DFT results

Formula & Symmetry & System & Functional & Remark & Formation energy [eV] \\
\hline
hexagonal TiMoSe2Te2 & P-6m2, No. 187 & neutral titanium-site vacancy, 24-atom cell, chemical potentials of the pure elements & PET-MAD-S 1.6 (machine-learned potential) & doubtful: it includes the strain energy of another functional's geometry & 2.72 \\
hexagonal TaWS4 & P-6m2, No. 187 & neutral tungsten-site vacancy, 24-atom cell, chemical potentials of the pure elements & vdW-DF & doubtful: it includes the strain energy of another functional's geometry & 5.40 \\
Heusler LiAg2In & Fm-3m & neutral Li vacancy, 32-atom cell, from the pure elements & PET-MAD-S 1.6 (machine-learned potential) & - & 1.41 \\
orthorhombic Hf3ZrCN3 & Pmm2, No. 25 & neutral nitrogen-site vacancy (site 2 of 3), 32-atom cell, chemical potentials of the pure elements & DFT (PBEsol) & - & 3.84 \\
monoclinic SiGe2N4 & P21/m, No. 11 & neutral silicon-site vacancy, 28-atom cell, chemical potentials of the pure elements & AM05 & doubtful: it includes the strain energy of another functional's geometry & 11.41 \\
Hf4ZrN5 & R-3m & neutral N vacancy (site 1 of 3), 30-atom cell, from the pure elements & AM05 & doubtful: it includes the strain energy of another functional's geometry & 3.65 \\
rhombohedral Ti4CN3 & R-3m, No. 166 & neutral titanium-site vacancy (next to 3 C and 3 N), 32-atom cell, chemical potentials of the pure elements & optB88-vdW & doubtful: it includes the strain energy of another functional's geometry & 5.41 \\
4H-Ge & - & neutral germanium self-interstitial, 32-atom cell, chemical potentials of the pure elements & DFT (PBEsol) & doubtful & 2.41 \\
monoclinic W3MoS2Se6 & Pm, No. 6 & neutral tungsten-site vacancy (site 1 of 3), 24-atom cell, chemical potentials of the pure elements & PET-OMat-S+D3(BJ) (machine-learned potential) & - & 4.90 \\
orthorhombic FePI & Pmn21, No. 31 & neutral phosphorus-site vacancy, 24-atom cell, chemical potentials of the pure elements & optB88-vdW & doubtful: it includes the strain energy of another functional's geometry & 2.49 \\
rhombohedral ZnGeN2 & R3m, No. 160 & neutral germanium-site vacancy, (0001) biaxial strain ε = -0.8% (indexed on the ordered crystal's axes), 28 atoms per cell, elemental reference states & MACE-MPA-0+D3(BJ) (machine-learned potential) & - & 5.26 \\
Re & P63/mmc & neutral Re interstitial, 36-atom cell, from the pure elements & PET-MAD-S 1.6 (machine-learned potential) & - & 7.90 \\
rhombohedral GeBi2Te4 & R3m, No. 160 & neutral germanium-on-bismuth antisite defect (site 2 of 2), 28-atom cell, chemical potentials of the pure elements & r2SCAN+rVV10 & - & 0.52 \\
rhombohedral Si2CGe & R3m, No. 160 & neutral carbon-site vacancy, 28-atom cell, chemical potentials of the pure elements & MACE-MPA-0 (machine-learned potential) & - & -0.97 \\
hexagonal CdTe & - & neutral tellurium-site vacancy, supercell size: 36 atoms, chemical potential limit: Te-rich & DFT (PBE) & doubtful & 2.39 \\
monoclinic NbTi3O8 & P2/m, No. 10 & neutral oxygen-site vacancy (site 3 of 4), 24-atom cell, chemical potentials of the pure elements & DFT-LDA & doubtful: it includes the strain energy of another functional's geometry & 6.05 \\
CuAu-type InGaAs2 & - & neutral lithium interstitial, 32-atom cell, chemical potentials of the pure elements & MACE-MPA-0 (machine-learned potential) & - & -0.39 \\
HfNbAlC & P-3m1 & neutral Hf-on-Nb antisite, 32-atom cell, from the pure elements & PET-MAD-S 1.6 (machine-learned potential) & - & -0.53 \\
hexagonal LiO & - & neutral oxygen-site vacancy, supercell size: 32 atoms, chemical potential limit: O-rich & MACE-MPA-0 (machine-learned potential) & - & 1.03 \\
Y3Sc2AlN6 & P3m1 & neutral Sc-on-Y antisite (site 2 of 3), 36-atom cell, from the pure elements & DFT (r2SCAN) & - & -0.44 \\
SrGa2 & P6/mmm & neutral Sr vacancy, 24-atom cell, Ga-rich & DFT (r2SCAN) & doubtful & 1.65 \\
orthorhombic WMoRu6 & Amm2, No. 38 & neutral ruthenium-site vacancy (site 1 of 4), biaxially strained by -4.5% in the (11-20) plane, supercell of 32 atoms, pure-element chemical potentials & PET-MAD-S 1.6 (machine-learned potential) & - & 1.97 \\
rhombohedral Ni4AuCuSn2 & R-3m, No. 166 & neutral gold-site vacancy, 32-atom cell, chemical potentials of the pure elements & DFT (PBE) & doubtful: it includes the strain energy of another functional's geometry & 0.62 \\
bixbyite In2O3 & Ia-3 & neutral In vacancy (site 2 of 2), 40-atom cell, In-rich & DFT (PBE) & - & 8.61 \\